TiLiOF₃ (P1, #1); r²SCAN; formation enthalpy -3.42 eV/atom
FeCsO₂ (C2/c, #15); r2SCAN+U; average volume per atom 21.2 Å³/atom
WHgPbSrO₆ (R3, #146); r²SCAN; net magnetic moment μ 0.00 μB per atom
Sn₄CdK₂ (I-42m, #121); r²SCAN; average volume per atom 37.8 Å³/atom
PdAgCsCl₆ (F-43m, #216); HSE; calculated Eg^dir 1.15 eV
CoFeS2 (R3m); r²SCAN; mass per unit volume 4.06 g cm⁻³; decomposition energy (negative if stable) 27 meV/atom; cohesive energy Ec 4.33 eV/atom
RhRuSiAs (Pmn2₁, #31); GGA-PBEsol; calculated VBM–CBM gap 0.00 eV
PbCs₂F₆ (P6₃mc, #186); HSE; calculated VBM–CBM gap 5.80 eV
TiNaCl₄ (P2₁/c, #14); r2SCAN+rVV10 (remark: the magnetic order is undecided); net magnetic moment μ 0.17 μB per atom
Zr5Bi3Se (P63/mcm), no spin; r²SCAN; formation enthalpy -0.67 eV/atom
CuLaBaO₄ (I4mm, #107), NSP calculation; r²SCAN; mass per unit volume 6.83 g cm⁻³; cohesive energy Ec 5.44 eV/atom; density of states at the Fermi energy 0.26 per eV per atom
YLi₃Cl₆ (R3, #146); r2SCAN+rVV10; calculated VBM–CBM gap 5.53 eV
TiAsTe (Immm); r²SCAN; bulk modulus B0 87 GPa
CsSnP (P63mc); optB86b-vdW; average volume per atom 33.2 Å³/atom
CoPO₃F (P6₃mc, #186); r2SCAN+U+rVV10; formation enthalpy -2.22 eV/atom
Ti₄HfTe₁₀ (P-3m1, #164); r2SCAN+D4; formation enthalpy -0.86 eV/atom
PbCO3 (Cc); HSE; calculated VBM–CBM gap 5.07 eV; vs experimental value: PbCO3 (Pnma): band gap 4.4 eV
Ca₄Rb₃Cs₅Cl₁₆ (Pmc2₁, #26); r2SCAN+rVV10; mass per unit volume 2.89 g cm⁻³; decomposition energy (negative if stable) 34 meV/atom; cohesive energy Ec 3.84 eV/atom
TcCr₃O₈ (Cmmm, #65); r²SCAN; net magnetic moment μ 0.75 μB per atom
Sn₃Pt₂La₃ (P-6, #174); r²SCAN; mass per unit volume 9.09 g cm⁻³; decomposition energy (negative if stable) 85 meV/atom; cohesive energy Ec 5.13 eV/atom; density of states at the Fermi energy 0.27 per eV per atom
NaLaS₂ (sodium lanthanum sulfide) (I4₁/amd, #141); diffusion Monte Carlo on cohesion (with LDA's fixed nodes, against r2SCAN+rVV10); ΔE_coh (DMC − DFT) -0.03 eV/atom
Ti₂O₂N (P-3m1, #164); r2SCAN+rVV10 (remark: the magnetic order is undecided); maximum local moment m_max 0.18 Bohr magnetons; magnetization 0.13 T; magnitude of the spin polarization at the Fermi level 10 %; energetic preference for ferromagnetism over the lowest-lying alternative ordering 0.0 meV per magnetic atom
In₄Ba₅Te₄S₇ (Imm2, #44); r²SCAN; bulk modulus B0 34 GPa
NaMnF₃ (sodium manganese trifluoride) (R3m, #160), transition: Néel; r2SCAN+U fit to orders; Weiss temperature θ from a fit to spin-configuration energies -115 K; vs experimental value: NaMnF3 (distorted perovskite, Pnma): Curie-Weiss temperature -117 K (from high-temperature susceptibility)
VCoKO₄ (I-4, #82); GGA-PBE; maximum local moment m_max 2.21 Bohr magnetons; magnetization 0.00 T; energetic preference for ferromagnetism over the lowest-lying alternative ordering -8 meV per magnetic atom
Ni₂Li₂F₉ (P1, #1); r2SCAN+U; net magnetic moment μ 0.23 μB per atom
Li₂ZrN₂ (lithium zirconium nitride) (P-3m1, #164); a fit to the RPA's screening (on r2SCAN's bands); screening wavenumber 1.38 Å⁻¹
NbScSb (I4/mmm, #139); r²SCAN; net magnetic moment μ 0.00 μB per atom
Ru₂O₅ (C2/c, #15); PBE0; average volume per atom 10.5 Å³/atom
ZnGe₅As₂ (P-4m2, #115); HSE; calculated Eg^dir 0.19 eV
GaInTe₂ (R3m, #160); r²SCAN; calculated VBM–CBM gap 0.63 eV
Mn5VO8 (Cm); r2SCAN+U; average volume per atom 11.3 Å³/atom